1. La2O9Ti3 (#164): DFT-r2SCAN density 5.37 g/cm³, energy above competing phases 60 meV/atom, cohesive energy 6.91 eV/atom